Simulation summary

At the r²SCAN shifted to the HSE06 gap level, EuYbH2Br2 [P4mm] shows a computed absorption onset energy minus bandgap of 0.14 eV, a photon energy hν at the 10 per micron onset of direct absorption of 3.26 eV, a direct absorption coefficient at 589 nm of 0.00 per μm and an ideal solar cell efficiency for a 0.5 μm thick absorber with direct absorption only of 9.5 %.

According to DFT (r2SCAN), Mg3Pt12Cu [P4/mmm, #123] has an interband part of Im ε(ω) at a photon energy of 0.5 eV of 70, an interband part of Im ε(ω) at a photon energy of 0.75 eV of 51, an interband part of Im ε(ω) at a photon energy of 1 eV of 54, an interband part of Im ε(ω) at a photon energy of 1.25 eV of 38, an interband part of Im ε(ω) at a photon energy of 1.5 eV of 29 and an interband part of Im ε(ω) at a photon energy of 2 eV of 21.